Simulation summary

a-InGaZnO4 obtained at a quenching rate of 270 K ps⁻¹, O atom (bonded to 2 Ga and 1 Zn; 3.07 Å from the defect) at interstitial H (charge +1; as a hydroxyl; nearest metals Ga at 2.4 Å, Zn at 2.5 Å, Zn at 2.6 Å, In at 2.9 Å and Zn at 2.9 Å); LAK on r2SCAN geometries (remark: such values missed their lab check; a learned potential made the glass; includes a lasting rearrangement of the glass); ¹⁷O quadrupolar coupling constant C_Q: 5.30 MHz
α-cristobalite SiO2(101) slab with single (Q3) silanols at a coverage of 4.9 nm⁻², O atom (in Cl3HHfLaO2; bonded to H and La; accepting an H bond from O) of the adsorbed product of the step La-O-H* + HfCl4 → La-O-HfCl3* + HCl (earlier: LaCp3 binds at O-H and loses Cp as CpH, then H2O replaces the grafted group's Cp with OH, releasing CpH (twice)), adsorbed at a surface density of 0.61 × 10¹⁴ per cm²; r2SCAN ΔSCF on r2SCAN+rVV10 geometries (remark: its lab check passed, but had no case like this; the product may have lower forms); oxygen 1s ionisation energy referred to the adsorbate-free surface's vacuum level after calibration against a single measured line: 536.38 eV; O 1s core-level shift with respect to the substrate line: -1.60 eV; initial-state component of the O 1s binding energy shift with respect to the substrate line: -1.47 eV; final-state term of ΔE_B(O 1s) relative to the substrate peak: -0.13 eV